DFT results

InPdSn in No. 156
functional: revPBE
density of states within about 0.2 eV of the Fermi level: 0.373 states/eV per atom
mean Fermi velocity: 8.625 10⁵ m/s

AlBP₂ in No. 160, neutral Liᵢ, 28-atom cell, from the pure elements
functional: PBE+D3(BJ)
remark: doubtful: it includes the strain energy of another functional's geometry
defect formation energy: 0.44 eV

CrPS4 in C2/m, sheet, 1 layer
functional: LDA
electron affinity: 5.23 eV

Al2Se3 in Cc, (010) surface, 13.4 Å film
functional: LDA
ionization potential: 6.22 eV